crystal; symmetry; case; functional; remark; hole effective mass (harmonic mean over directions) [m0]
AlN; -; uniaxial [0001] strain of +1%, laterally clamped; PBEsol+D3(BJ); -; 0.644
SICl; R-3; -; RPBE+D3; doubtful; 1.074
cubic ZrO2; -; pressure: 7.5 GPa; DFT-PBEsol; -; 0.700
In3Sc2YN6; C2/m; (010) in-plane biaxial strain of +1%; PW91; doubtful; 0.567
Al3AsSb2; P3m1; -; DFT-PBE; -; 0.185
Al2GaAs3; Imm2; pressure: 4.5 GPa; GLLB-SC; -; 0.248
Ca4GeN4; P2_1/c; (010) in-plane biaxial strain of +3%; r2SCAN+D3(BJ)-ATM; doubtful; 1.086
H2O; P4_2nm; ε_[001] = +3.6%, uniaxial; GLLB-SC; doubtful; 2.623